Simulation summary

r²SCAN+rVV10 predicts that P63cm GdInO3(10-10) on F-43m AlP(100) has a work of separation W$_{sep}$ of 1.59 J/m2, a smallest cross-interface atomic separation of 1.71 Å and a dipole potential step across the interface of -1.67 eV.